Calculated properties

Q: What does LDA give for a neutral Sb vacancy (site 1 of 2) in trigonal Ga3SbAs2 (space group #156) (48-atom cell, from the pure elements) (remark: doubtful: it includes the strain energy of another functional's geometry)?
A: The formation energy is 2.70 eV.

Q: What does WC give for a neutral O vacancy in calcite calcium carbonate (space group #167) (40-atom cell, from the pure elements) (remark: doubtful: it includes the strain energy of another functional's geometry)?
A: The formation energy is 4.84 eV.

Q: What does PET-OMat-S (machine-learned potential) give for a neutral Sb vacancy (next to 6 Se) in rhombohedral GeSb2Se2Te2 (space group #160) (28-atom cell, from the pure elements) (remark: doubtful: it includes the strain energy of another functional's geometry)?
A: The formation energy is 0.85 eV.

Task: estimate the GGA-PBEsol result for the neutral O self-interstitial in rhombohedral ZnCdO2 (space group #160) (28-atom cell, from the pure elements).
Answer: formation energy 0.94 eV

Q: What does GGA-PBE give for a neutral O vacancy (site 3 of 4) in monoclinic HZO (space group #7) (24-atom cell, from the pure elements)?
A: The formation energy is 6.00 eV.

Q: What does optB88-vdW give for a neutral Li interstitial in InGaS3 (space group R32) (30-atom cell, from the pure elements) (remark: doubtful: it includes the strain energy of another functional's geometry)?
A: The formation energy is -1.28 eV.

Task: estimate the LDA result for a neutral Y vacancy (next to 6 Mg and 6 Y) in rhombohedral Y2Mg (space group #155) (24-atom cell, Y-rich) (remark: doubtful: it includes the strain energy of another functional's geometry).
Answer: formation energy 1.43 eV

Task: estimate the GGA-PBEsol result for neutral antisite S on the Se sublattice (site 2 of 2) in monoclinic Cd6S3Se2Te (space group #8) (36-atom cell, from the pure elements).
Answer: formation energy -0.12 eV

Q: What does GGA-PBE give for neutral antisite In on the Ga sublattice (site 1 of 2) in rhombohedral GaInAs2 (space group #160) (32-atom cell, from the pure elements)?
A: The formation energy is 0.18 eV.

Q: What does r²SCAN+rVV10 give for a neutral Se vacancy (site 4 of 4) in orthorhombic MoW3Se8 (space group #25) (24-atom cell, from the pure elements) (remark: doubtful: it includes the strain energy of another functional's geometry)?
A: The formation energy is 3.33 eV.

Task: estimate the GGA-PBE result for a neutral Ge vacancy (site 3 of 7) in trigonal SnGe7 (space group #156) (32-atom cell, Sn-rich) (remark: doubtful: it includes the strain energy of another functional's geometry).
Answer: formation energy 1.75 eV

Task: estimate the GGA-PBE result for a neutral O vacancy (site 4 of 6) in tetragonal Ti2ZrPb3O9 (space group #99) (30-atom cell, from the pure elements).
Answer: formation energy 5.05 eV